DFT results

ordered Hf$_{0.5}$Zr$_{0.5}$C (P3m1) | MACE-MPA-0 (machine-learned potential) | energy relative to the P63/mmc order 10.69 meV/atom
FeWP$_2$ (iron tungsten phosphide) (P$\bar{6}$m2) | DFT (r2SCAN) | energy relative to the P63/mmc order 63.27 meV/atom
YTaN2 (P3m1), P3m1 order with 38% unlike pairs | hybrid DFT (HSE06) (remark: doubtful: it includes the strain energy of another functional's geometry) | energy relative to the P63/mmc order 132.6 meV/atom